First-principles data

When a surface Ru atom (bonded to 9 Ru, and to 2 C and Ru of the adsorbate; 0.2 Å above the adsorbate-free surface's top heavy atom; one of 2 alike) beside intact adsorbed tricarbonyl(1,3-cyclohexadiene)ruthenium on bare (0001)-oriented ruthenium surface (0.99 nm⁻² coverage) is calculated with RPBE ΔSCF on r2SCAN+rVV10 geometries (remark: its lab check passed, but had no case like this; at best metastable, as a reacted form is lower), the Ru 3d5/2 core-level binding energy relative to E_F (calibrated against one experimental peak) is 279.71 eV and the E_B(Ru 3d5/2) − E_B(substrate Ru 3d5/2) is -0.29 eV. We ran PBEsol ΔSCF on r2SCAN+rVV10 geometries on a surface Ru atom (bonded to H, 6 Al and 4 Ru; level with the adsorbate-free surface's top heavy atom) beside reacted HCl (split into Cl (on Al and Ru) and H (on Ru)) on clean RuAl(110) slab (1.00 nm⁻² coverage) (remark: its lab check passed, but had no case like this; its calibration, in a metal, may not carry over; other products may be lower) and found that its Ru 3d5/2 core-level binding energy relative to E_F (calibrated against one experimental peak) is 278.62 eV.